Computed values

We ran ωB97M-V//ωB97X-D3(BJ) on the gas-phase ligand exchange Pt(MeCp)(CH3)3 + SiH2I2 → Pt(MeCp)(CH3)2I + SiH2ICH3 (remark: not checked against measurements) and found that its reaction enthalpy at 298 K is -48.7 kJ/mol, its Gibbs energy of reaction at 100 °C and 1 bar is -45.7 kJ/mol, its Gibbs energy of reaction at 200 °C and 1 bar is -45.7 kJ/mol, its Gibbs energy of reaction at 300 °C and 1 bar is -45.8 kJ/mol and its Gibbs energy of reaction at 400 °C and 1 bar is -46.0 kJ/mol.